Ge_Ga near the interface of the SiO2-capped polar faces of GaN, d = 3.2 Å into GaN, interface 1: Ga-polar GaN(0001)/SiO2 by HISS (remark: one site in one model; the same calculation in HSE06 missed its lab check) => Fermi level position above the GaN VBM where the stable charge state changes between +1 and 0 3.41 eV
N-vacancy defect near the interface between Si3N4 and GaN(1-100), layer: amorphous Si3N4, distance from interface 2: 2.5 Å, bonded atoms: 3 Si by TASK (remark: one site in one model; a metastable level in HSE06; not converged with the cell's size; the same calculation in HSE06 missed its lab check) => Fermi level position above the GaN VBM where the stable charge state changes between +3 and +2 1.23 eV
C on Ga's site with added H near the interface of Al2O3 on GaN(0001), d = 3.3 Å into GaN, interface 1: Ga-polar GaN(0001)/Al2O3 by HSE06 hybrid DFT (remark: one site in one model; the passivant doesn't stay bonded at the defect; includes a wider rearrangement of the stack; involves a charge at which the stack's own anions bond to each other; this method missed its lab check) => Fermi level position above the GaN VBM where the stable charge state changes between +4 and +2 0.84 eV